DFT results

Crystal & Symmetry & Theory & Mass density [g/cm^3] & Mean nearest-neighbor separation [Å] & Lattice parameter a [Å] & Unit-cell edge length c [Å] & Mean radius of the first coordination shell around the selenium site [Å] \\
\hline
Hf2Zr2TiSe10 & R-3m & PBEsol & 7.374 & 2.637 & 4.924 & 44.31 & 2.904 \\